Pt$_{2}$Fe (I4/mmm, #139) by DFT (PBEsol) => mass per unit volume 17.70 g/cc, mean NN distance 2.624 Å, a 2.717 Å, cell parameter along the c axis 11.34 Å, mean distance between the platinum site and the 12 closest atoms 2.728 Å
zinc aluminate spinel (Fd$\bar{3}$m, #227), +3% isotropic strain within the (001) plane by DFT (PBE) => mass per unit volume 4.335 g/cc, mean NN distance 1.923 Å, shortest O–X distance (X in the first shell) 1.910 Å, longest center-to-vertex distance in the O coordination polyhedron 1.999 Å, out-of-plane strain normal to (001) -3.155 %; vs expt.: unstrained ZnAl2O4 (gahnite, spinel, Fd-3m): density 4.6083 g/cm³ (299 K, X-ray diffraction)
rock-salt SnTe (Fm-3m) by DFT (PBEsol) => mass per unit volume 6.578 g/cc, mean NN distance 3.144 Å, a 6.289 Å, mean distance between the tin site and the 6 closest atoms 3.144 Å; vs expt.: density 6.5 g/cm³ (cubic, 298 K), a = 6.313 Å (fcc, 298 K)
SnCdSTe (R3m) by DFT (PBE) => mass per unit volume 6.043 g/cc, mean NN distance 2.897 Å, a 4.232 Å, mean distance between the tin site and the 6 closest atoms 3.065 Å
bismuth scandium oxide (P3m1, #156) by DFT (PBE) => mass per unit volume 7.271 g/cc, mean NN distance 2.224 Å, a 3.588 Å, cell parameter along the c axis 6.186 Å, mean distance between the bismuth site and the 7 closest atoms 2.483 Å
GaInO$_{3}$ (R3c, #161) by DFT (PBEsol) => mass per unit volume 6.980 g/cc, mean NN distance 1.979 Å, a 5.268 Å, cell parameter along the c axis 13.81 Å, mean distance between the indium site and the 6 closest atoms 2.184 Å
Ni$_{2}$PdCoGe$_{4}$ (Pm, #6) by DFT-LDA => mass per unit volume 8.904 g/cc, mean NN distance 2.336 Å, a 5.371 Å, b-axis length 3.366 Å, cell parameter along the c axis 5.914 Å, β (conventional cell) 90.39 °
CaNa$_{2}$H$_{2}$Cl$_{2}$ (P4/mmm, #123) by PBE+D3(BJ) => mass per unit volume 1.675 g/cc, mean NN distance 2.514 Å, a 4.141 Å, cell parameter along the c axis 9.195 Å, mean distance between the sodium site and the 8 closest atoms 2.990 Å
ReTaTe$_{4}$ (P$\bar{6}$m2, #187) by rev-vdW-DF2 => mass per unit volume 9.311 g/cc, mean NN distance 2.753 Å, a 3.656 Å, cell parameter along the c axis 13.52 Å, mean distance between the tantalum site and the 6 closest atoms 2.797 Å
SnTaS$_{4}$ (P2/m, #10) by PBE+D3(BJ) => mass per unit volume 5.555 g/cc, mean NN distance 2.487 Å, a 5.638 Å, b-axis length 3.510 Å, cell parameter along the c axis 6.465 Å, β (conventional cell) 90.98 °
TaPb$_{2}$BiO$_{6}$ (Pmm2, #25) by DFT (PBE) => mass per unit volume 8.460 g/cc, mean NN distance 2.100 Å, a 3.952 Å, b-axis length 8.046 Å, cell parameter along the c axis 5.557 Å, mean distance between the bismuth site and the 6 closest atoms 2.473 Å
rutile SnO2 (P42/mnm) by DFT (PBEsol) => mass per unit volume 6.851 g/cc, mean NN distance 2.066 Å, a 4.769 Å, cell parameter along the c axis 3.212 Å, shortest Sn nearest-neighbor distance 2.066 Å; vs expt.: density 6.85 g/cm³ (tetragonal, 298 K), a = 4.738, c = 3.188 Å (rutile, 299 K, X-ray diffraction)
In$_{3}$SrNaP$_{4}$ (P$\bar{4}$3m, #215), +1% isotropic strain within the (001) plane by r2SCAN meta-GGA => mass per unit volume 3.821 g/cc, mean NN distance 2.664 Å, shortest Na–X distance (X in the first shell) 2.606 Å, longest center-to-vertex distance in the Na coordination polyhedron 2.606 Å, out-of-plane strain normal to (001) -1.021 %
Ni$_{3}$Co$_{5}$Fe$_{2}$ (P3m1, #156) by DFT (PBEsol) => mass per unit volume 9.206 g/cc, mean NN distance 2.434 Å, a 2.451 Å, cell parameter along the c axis 20.19 Å, mean distance between the nickel site and the 12 closest atoms 2.454 Å
AlB$_{2}$P$_{3}$ (P3m1, #156) by rVV10 => mass per unit volume 2.385 g/cc, mean NN distance 2.070 Å, a 3.259 Å, cell parameter along the c axis 21.42 Å, mean distance between the phosphorus site and the 3 closest atoms 2.070 Å
Al4As3Bi (P3m1) by DFT (PBEsol) => mass per unit volume 4.507 g/cc, mean NN distance 2.496 Å, a 4.118 Å, cell parameter along the c axis 13.59 Å, mean distance between the bismuth site and the 4 closest atoms 2.660 Å